Calculated properties

When an O atom (bonded to 1 Ga and 2 Zn; 2.96 Å from the defect) at an O vacancy holding one H (charge -1; as H on metal; the missing O was bonded to 1 Ga and 2 Zn; nearest metals Zn at 1.6 Å, Zn at 1.7 Å, Zn at 2.1 Å, Zn at 2.2 Å and Zn at 3.3 Å) in amorphous In-Ga-Zn oxide (In:Ga:Zn = 1:1:4) is calculated with HSE06 on r2SCAN geometries (remark: such values missed their lab check; a learned potential made the glass; it may ionize in a larger cell; metals trap two of the electrons, and in HSE06 such forms are almost never as stable as charge +1; includes a lasting rearrangement of the glass), the ¹⁷O quadrupolar coupling constant C_Q is 4.70 MHz.
We ran r2SCAN+rVV10 on a rearranged form of α-cristobalite SiO2(101) with NH2, after replacing 3.7 NH2 per nm² by Cl (periodic surface cell, 1.63 nm² in area) (remark: the surface is metastable, as it has a lower form) and found that its Q_Bader (mean, before modification) of surface Si that ends up bonded to 1 added Cl is 3.33 e, its mean QTAIM (Bader) atomic charge of surface Si in the modified surface, 1 added Cl attached is 3.30 e, its mean Si–O back-bond length before modification, for back bonds that stay intact, surface Si bonded to 1 of the added Cl is 1.622 Å and its mean interatomic distance along intact Si–O back bonds in the modified surface, for surface Si binding 1 added Cl is 1.611 Å.
When the O-loss channel forming ScF⁻ in DEA to gaseous ScOF is calculated with r2SCAN-D4//ωB97X-D3(BJ) (remark: not checked against measurements), the thermochemical threshold at 0 K is 6.15 eV.
When the reaction Sr-O + H2O → Sr-OH + H-O of one molecule with one Sr-O bond in amorphous SrTiO3 (at one 2.65 Å bond picked as typical, with the attacked Sr bonded to 7 O, and the leaving O to 1 Ti and 3 Sr at angles of 101°, 116° and 125° to the bond) is calculated with PBE0-D3(BJ) on r2SCAN+rVV10 geometries (remark: barely checked against measurements; a learned potential made the glass; other bonds change too; probably about 0.2 eV too low, to judge by coupled cluster on molecules; the search is unsure in glasses with a metal; next to no barrier is left with zero-point energy; a higher saddle may lie on the way), the barrier to reaction from the molecule's energetically most favourable state beside the bond is 0.03 eV.
When an Ar interstitial defect (Arᵢ) in GaInO₄Zn in #160 is calculated with HSE06 (remark: the carriers may be the host's own; a lower state may be missing; the host's gap may be too narrow; this method missed its lab check), the charge-state transition level (+2/0) referenced to the VBM is 2.01 eV and the charge-state transition level (+2/0) under the CBM is 1.02 eV.
When Zr-doped wurtzite AlN with Zr on 6.25% of cation sites and charge-compensating vacancies on 2.08% of cation sites (film orientation (0001), -1% biaxial strain, Al₄₄Zr₃N₄₈ simulation cell, one quasi-random structure) is calculated with r2SCAN+rVV10, the average QTAIM atomic charge of Al is 2.50 e, the average QTAIM atomic charge of Zr is 2.30 e and the average QTAIM atomic charge of N is -2.44 e.
We ran scalar-relativistic r2SCAN on a free pair of neutral lithium and magnesium atoms (lowest electronic state identified) and found that its HOMO energy at 0.05 Å is -6.74 eV, its HOMO energy at 0.07 Å is -6.61 eV, its HOMO energy at 0.1 Å is -6.30 eV, its HOMO energy at 0.125 Å is -6.07 eV, its HOMO energy at 0.15 Å is -5.92 eV and its HOMO energy at 0.2 Å is -5.76 eV.
We ran HSE06 on r2SCAN geometries on an In atom (bonded to 6 O at 2.10 to 2.43 Å) (the higher in coupling of 2 such) in a-In-Ga-O (cation ratio In:Ga = 2:1) (defect-free quenched configuration #1) (remark: such values missed their lab check, which had only other elements; a learned potential made the glass) and found that its ¹¹⁵In NMR quadrupolar coupling parameter C_Q is -179 MHz.
We ran PBE0-D3(BJ)//ωB97X-D3(BJ) on the gas-phase dissociation Mo(NCMe) → Mo + MeCN (NCMe: acetonitrile) (remark: not checked against measurements) and found that its bond dissociation energy at 0 K is 0.73 eV.
When the SiCl₃CH₃/Ir(111) adsorption system is calculated with RPBE//rev-vdW-DF2 (remark: the same calculation in rev-vdW-DF2 missed its lab check), the adsorption energy E_ads (negative = bound) is 0.45 eV and the energy of formation from CH₄(g), SiH₄(g), HCl(g) and H₂(g) is -1.52 eV.
We ran LDA on rutile-type TiO₂ with 1 In on the Ti sublattice and 1 Cl on the O sublattice per 8-formula-unit cell (Cm symmetry, lowest in energy of the configurations tested, zero-stress cell, axes as in ideal rutile (a ≤ b), single domain at constant strain and 0 K) (remark: the same calculation in r2SCAN+rVV10 missed its lab check; a very soft mode makes the permittivity uncertain along one axis; the cell is polar, so this may be a frozen ferroelectric's response; undoped rutile TiO2 comes out much too soft) and found that its minimum principal static relative permittivity is 25.9, its intermediate principal static dielectric constant is 50.9 and its static dielectric constant εs (largest principal component) is 202.
We ran r²SCAN on the O-site F dopant in amorphous InGaZnO (In/Ga/Zn = 3/2/1) (total charge +1, fluoride configuration, F bonded 2.13 Å from one In and 2.21 Å from another) (remark: a learned potential made the glass) and found that its highest local vibrational mode frequency of the defect (harmonic, frozen host) is 402 cm-1 and its net charge on that F (Bader partitioning) is -0.80 e.
We ran r2SCAN+rVV10 on the reaction Ga* + 3 F* + Al(CH3)3(g) → GaF2(CH3)(g) + AlF(CH3)2(g) at the added Ga atom (originally bonded to 6 F) on GaF₃(011̄2) with one added GaF₃ unit (periodic surface cell, 2.01 nm² in area) (remark: this method missed its lab check on which materials etch) and found that its energy change of the overall reaction per etched atom is 1.38 eV.
We ran transition-state theory with Eckart tunneling on PW6B95-D3(BJ)//ωB97X-D3(BJ) on the gas-phase oxidative addition Rh(C2H4)Cp + CH4 → RhH(C2H4)(CH3)Cp (remark: the same calculation in ωB97M-V missed its lab check on rates; may be far slower at low pressure) and found that its log₁₀ of the rate coefficient in cm³ molecule⁻¹ s⁻¹ at 100 °C in the high-pressure limit is -14.9, its log₁₀ of the rate coefficient in cm³ molecule⁻¹ s⁻¹ at 200 °C in the high-pressure limit is -14.5, its log₁₀ of the rate coefficient in cm³ molecule⁻¹ s⁻¹ at 300 °C in the high-pressure limit is -14.2 and its log₁₀ of the rate coefficient in cm³ molecule⁻¹ s⁻¹ at 400 °C in the high-pressure limit is -14.0.
We ran ωB97M-V/SMD//B3LYP-D4 with 12 explicit outer waters and a learned potential's vibrations on the coordination change from octahedral [InCl₄(H₂O)₂]⁻ to trigonal bipyramidal [InCl₄(H₂O)]⁻ in aqueous medium (spin multiplicity 1 for both) (mass-balanced with liquid-phase water) (remark: not checked against measurements; unsure by about 10 kJ/mol) and found that its ΔG° at 25 °C is 20.0 kJ/mol.
We ran PBEsol (partly with r2SCAN force constants) + T-matrix and Boltzmann transport on Ru on B's site in zinc-blende BP in F-43m (charge +1, no free-carrier scattering, 1e20 defects/cm³) (remark: the same calculation in r2SCAN missed its lab check on dopants that give free carriers; from a small supercell, whose images affect the defect strongly) and found that its lattice thermal conductivity at 300 K with defect scattering from the mass difference only is 148 W/(m K) and its κ_lat at 300 K with the defect modeled as a pure force-constant perturbation is 277 W/(m K).